{"formula": "BiFeO4", "sg": "I4_1md, tetragonal", "xc": "r2SCAN+U", "largest atomic magnetic moment [μB]": 3.99, "μ_0M_s [T]": 0.00, "energy by which FM order is favored over the best competing order [meV per magnetic atom]": -104}